Simulation summary

Task: estimate the r2SCAN + spin-orbit coupling result for RbCoH4 (C2/m).
Answer: spin splitting of the valence band 0.00 meV, linear spin-splitting coefficient for holes 0.00 eV Å, spin splitting of the conduction band 0.00 meV and linear spin-splitting coefficient of the conduction band 0.00 eV Å

Task: estimate the r2SCAN + spin-orbit coupling result for As5Ca8Cl (I-4).
Answer: spin splitting of the valence band 0.00 meV and spin splitting of the conduction band 0.00 meV

Q: What does r2SCAN + spin-orbit coupling give for CCl14Zr6 (Cmce)?
A: The spin splitting of the valence band is 0.00 meV, the linear spin-splitting coefficient for holes is 0.00 eV Å, the spin splitting of the conduction band is 0.00 meV and the linear spin-splitting coefficient of the conduction band is 0.00 eV Å.

Q: What does r2SCAN + spin-orbit coupling give for La2LiNaO12Ti4 (P1)?
A: The spin splitting of the valence band is 0.00 meV and the spin splitting of the conduction band is 0.00 meV.

Q: What does r2SCAN + spin-orbit coupling give for B2K2O6Ti (R-3m)?
A: The spin splitting of the valence band is 0.00 meV, the linear spin-splitting coefficient for holes is 0.00 eV Å, the spin splitting of the conduction band is 0.00 meV and the linear spin-splitting coefficient of the conduction band is 0.00 eV Å.

Task: estimate the r2SCAN + spin-orbit coupling result for CsF7Hg2Na2 (I4/mmm).
Answer: spin splitting of the valence band 0.00 meV, linear spin-splitting coefficient for holes 0.00 eV Å, spin splitting of the conduction band 0.00 meV and linear spin-splitting coefficient of the conduction band 0.00 eV Å

Q: What does r2SCAN + spin-orbit coupling give for Cl6InNb (C2/m)?
A: The spin splitting of the valence band is 0.00 meV, the linear spin-splitting coefficient for holes is 0.00 eV Å, the spin splitting of the conduction band is 0.00 meV and the linear spin-splitting coefficient of the conduction band is 0.00 eV Å.

Task: estimate the r2SCAN + spin-orbit coupling result for O6PaRa2Sc (Fm-3m).
Answer: spin splitting of the valence band 0.00 meV, linear spin-splitting coefficient for holes 0.00 eV Å, spin splitting of the conduction band 0.00 meV and linear spin-splitting coefficient of the conduction band 0.00 eV Å

Task: estimate the r2SCAN + spin-orbit coupling result for Na2(SH)Br (P21/m).
Answer: spin splitting of the valence band 0.00 meV, linear spin-splitting coefficient for holes 0.00 eV Å, spin splitting of the conduction band 0.00 meV and linear spin-splitting coefficient of the conduction band 0.00 eV Å

Q: What does r2SCAN + spin-orbit coupling give for CsGaO2 (Pbca)?
A: The spin splitting of the valence band is 0.00 meV, the linear spin-splitting coefficient for holes is 0.00 eV Å, the spin splitting of the conduction band is 0.00 meV and the linear spin-splitting coefficient of the conduction band is 0.00 eV Å.

Task: estimate the r2SCAN + spin-orbit coupling result for B5NaO9Pb (P2_1/c).
Answer: spin splitting of the valence band 0.00 meV, linear spin-splitting coefficient for holes 0.00 eV Å, spin splitting of the conduction band 0.00 meV and linear spin-splitting coefficient of the conduction band 0.00 eV Å

Task: estimate the r2SCAN + spin-orbit coupling result for Ru(CO)3(BF4)2·3H2O (R-3).
Answer: spin splitting of the valence band 0.00 meV, linear spin-splitting coefficient for holes 0.00 eV Å, spin splitting of the conduction band 0.00 meV and linear spin-splitting coefficient of the conduction band 0.00 eV Å

Task: estimate the r2SCAN + spin-orbit coupling result for C11H10N2 (P-1).
Answer: spin splitting of the valence band 0.00 meV, linear spin-splitting coefficient for holes 0.00 eV Å, spin splitting of the conduction band 0.00 meV and linear spin-splitting coefficient of the conduction band 0.00 eV Å

Q: What does r2SCAN + spin-orbit coupling give for F8InPb2Tl (P2/m)?
A: The spin splitting of the valence band is 0.00 meV, the linear spin-splitting coefficient for holes is 0.00 eV Å, the spin splitting of the conduction band is 0.00 meV and the linear spin-splitting coefficient of the conduction band is 0.00 eV Å.

Q: What does r2SCAN + spin-orbit coupling give for K2S6Sc2Sn (C2/m)?
A: The spin splitting of the valence band is 0.00 meV, the linear spin-splitting coefficient for holes is 0.00 eV Å, the spin splitting of the conduction band is 0.00 meV and the linear spin-splitting coefficient of the conduction band is 0.00 eV Å.

Q: What does r2SCAN + spin-orbit coupling give for Mo3Se6Te2W (P-6m2)?
A: The spin splitting of the valence band is 80 meV, the linear spin-splitting coefficient for holes is 0.80 eV Å and the spin splitting of the conduction band is 19 meV.